HISS gives CoPdAgIn (Pmmm, No. 47) (shear strain of +4.5% between the [001] and [010] directions) a mean density of states in a window of roughly ±0.2 eV centred on EF of 0.283 states/eV per atom, a spin polarization near EF of -1.78 %, a highest spin moment of any atom of 2.013 μB, an E_strain of 5.043 meV/atom and a stress in shear of 2.273 GPa.
PBEsol+SOC predicts that Fe2CoPtNi2 (P4mm, No. 99) ((110) in-plane biaxial strain of -2.4%) has a mean density of states in a window of roughly ±0.2 eV centred on EF of 1.087 states/eV per atom, a highest spin moment of any atom of 2.710 μB and a magnitude of the largest atomic orbital magnetic moment of 0.077 μB.
HSE06 predicts that Mg2Si (Fm-3m, No. 225) ((111) in-plane biaxial strain of +1%) has a calculated bandgap of 0.5 eV. As measured, unstrained Mg2Si (cubic, Fm-3m) has a band gap of 0.77 eV.
r²SCAN gives W2IrRh5 (Amm2, No. 38) a ρ_calc of 15.81 g/cc, an average nearest-neighbour interatomic distance of 2.683 angstrom, an a of 4.352 angstrom, a lattice parameter b of 5.466 angstrom, a unit-cell parameter c of 9.489 angstrom and an average distance from Ir to its 12 nearest neighbors of 2.713 angstrom.